Task: estimate the r²SCAN+rVV10 result for the (11$\bar{2}$0) surface of V$_3$Ru$_3$Ga$_2$ [R3m] (10.5 Å film) (remark: doubtful: it includes the strain energy of another functional's geometry).
Answer: surface energy σ 2.76 J m⁻²

Task: estimate the OFR2 result for a boron substitutional on nitrogen ($\mathrm{B_{N}}$) (next to 3 Mo and 3 V) in V$_3$Mo$_5$N$_8$ [P$\bar{3}$m1] (1 in 16) (remark: doubtful: it includes the strain energy of another functional's geometry).
Answer: substitution energy E$_{sub}$ 1.71 eV

Task: estimate the GGA-PBEsol result for the (100) surface of V$_2$In [I4/mmm] (6.3 Å film).
Answer: density of electronic states g(E) within roughly 0.2 eV on either side of the Fermi level 1.424 states/eV per atom

Task: estimate the r2SCAN meta-GGA result for Cu$_2$Pt$_3$Ag$_4$ [Imm2].
Answer: V/N 15.4 Å³ per atom

Q: What does MS-PBEl give for a neutral oxygen vacancy ($\mathrm{Vac_{O}}$) in LuVNO [P4/mmm] (32-atom cell)?
A: The total magnetic moment per cell is 0.000 Bohr magnetons and the maximum site-projected spin moment is 2.383 Bohr magnetons.

Task: estimate the DFT-LDA result for a bromine substitutional on carbon ($\mathrm{Br_{C}}$) in Ti$_3$AlC [R$\bar{3}$m] (1 in 7) (remark: doubtful: it includes the strain energy of another functional's geometry).
Answer: substitution energy E$_{sub}$ 4.45 eV

Q: What does SCAN+rVV10 give for V$_5$GaB$_2$ [I4/mcm]?
A: The density of electronic states g(E) within roughly 0.4 eV on either side of the Fermi level is 0.569 states/eV per atom.

Q: What does PET-MAD-S 1.6 (machine-learned potential) give for ordered In$_{0.5}$Al$_{0.5}$S [Ima2]?
A: The G$_{Hill}$ is 21.01 GPa, the Hill Young's modulus E$_H$ is 52.46 GPa, the Poisson's ratio (Hill) is 0.248, the longitudinal wave velocity of the polycrystalline aggregate is 4.213 km/s, the v$_t$ (polycrystal) is 2.438 km/s and the elastic Debye temperature θ$_D$ is 278.6 K.

Task: estimate the r²SCAN+D3(BJ) result for Bi substituting for Zr in SrZrO3 [Pnma] (1 in 8) (remark: doubtful: the moment doesn't fit the electron count, so bands are partly filled on this k-mesh).
Answer: total magnetic moment per cell 0.778 Bohr magnetons and maximum site-projected spin moment 0.136 Bohr magnetons

Q: What does optB86b-vdW give for SnSeTe [C2/m]?
A: The density of electronic states g(E) within roughly 0.2 eV on either side of the Fermi level is 0.443 states/eV per atom.

Q: What does B3PW91 give for a copper substitutional on tin ($\mathrm{Cu_{Sn}}$) (4-fold site) in ordered Mg$_{1.5}$Cd$_{0.5}$SnO$_3$ [Pm] (1 in 4)?
A: The calculated largest E$_g$ near the Fermi energy is 2.253 eV, the calculated energy separation between the highest filled and lowest empty states is 2.253 eV, the total magnetic moment per cell is 1 Bohr magnetons and the maximum site-projected spin moment is 0.646 Bohr magnetons.

Task: estimate the r2SCAN meta-GGA result for a cadmium substitutional on aluminum ($\mathrm{Cd_{Al}}$) (site 2 of 2) in ordered Ga$_{0.25}$Al$_{0.75}$N [P$\bar{4}$m2] (1 in 24).
Answer: substitution energy E$_{sub}$ 6.22 eV

Q: What does r2SCAN meta-GGA give for an aluminum substitutional on zinc ($\mathrm{Al_{Zn}}$) (site 2 of 3) in Mg$_3$Zn$_3$S$_4$Se$_2$ [P3m1] (1 in 12) (remark: doubtful: the moment doesn't fit the electron count, so bands are partly filled on this k-mesh)?
A: The total magnetic moment per cell is 0.556 Bohr magnetons and the maximum site-projected spin moment is 0.051 Bohr magnetons.

Task: estimate the r2SCAN meta-GGA result for the (101) surface of Ba$_2$LaRh [P4/nmm] (12.0 Å film).
Answer: surface energy σ 0.56 J m⁻²

Q: What does PBE0 give for an antimony substitutional on silicon ($\mathrm{Sb_{Si}}$) in high-pressure clinoenstatite (MgSiO$_3$) [C2/c] (1 in 12) (remark: doubtful)?
A: The calculated largest E$_g$ near the Fermi energy is 2.606 eV.
Experimentally, undoped MgSiO3 (enstatite, Pbca) has a band gap of 8.8 eV (300 K, normal-incidence specular reflectance).

Task: estimate the GGA-PBEsol result for a lithium substitutional on tin ($\mathrm{Li_{Sn}}$) in IrSn$_2$ [Fm$\bar{3}$m] (1 in 16).
Answer: substitution energy E$_{sub}$ 0.22 eV